Computed values

zinc metasilicate (ZnSiO<sub>3</sub>) (space group No. 44) (+1.2% [100] uniaxial strain) was studied in SevenNet-l3i5+D3(BJ) (machine-learned potential), where its strain energy per atom equals 1.425 meV/atom and its uniaxial stress (tension positive) equals 4.273 GPa.